Calculated properties

Formula; Symmetry; Case; Theory; Volume [Å³/atom]
LN-type ZnSnO3; -; +0.75% uniaxial strain along [0001]; SevenNet-l3i5 (machine-learned potential); 11.8
Mg1 O2 Sr1; I4_1/amd, #141; -; PET-OMat-S (machine-learned potential); 14.0
Ag1 Cs1 Se2 Zn1; I-4m2, #119; -; rMS-RPBEl; 28.7
Al2 Bi3 Ga1 H3 Rb3; R3, #146; -; hybrid DFT (HSE06); 28.3
Ni1 P2 Si1; P-4m2, #115; -; DFT-PBEsol; 16.5
ordered Sn0.125Ge0.75Si0.125; P3m1, #156; at 1.5 GPa; N12; 23.2
Tl2SiCl6; Fm-3m; -; MS2; 25.4
As7 N1 Sn4; R3, #146; -; PET-OMat-S (machine-learned potential); 23.7